First-principles data

PBE gives BiInO2Te [No. 107] a density of 8.128 g/cm³, a mean distance to the nearest neighbour of 2.483 Å, a lattice constant a of 3.898 Å, a lattice constant c of 13.00 Å and a mean distance from the Te site to its 21 nearest neighbours of 3.698 Å.

PBE gives the Pt-Li-Zn compound Pt2LiZn [No. 123] a density of 13.99 g/cm³, a mean distance to the nearest neighbour of 2.600 Å, a lattice constant a of 3.035 Å, a lattice constant c of 5.960 Å and a mean distance from the Li site to its 12 nearest neighbours of 2.728 Å.

PBE gives the Ir-Ru compound IrRu3 [No. 166] a density of 14.70 g/cm³, a mean distance to the nearest neighbour of 2.686 Å, a lattice constant a of 2.703 Å, a lattice constant c of 26.52 Å and a mean distance from the Ru site to its 12 nearest neighbours of 2.701 Å.

PBEsol gives Ag [No. 225] a density of 10.75 g/cm³, a mean distance to the nearest neighbour of 2.867 Å, a lattice constant a of 4.055 Å and a mean distance from the Ag site to its 12 nearest neighbours of 2.867 Å. When it is measured, the density is 10.5 g/cm³ (cubic close-packed) and a = 4.085 Å.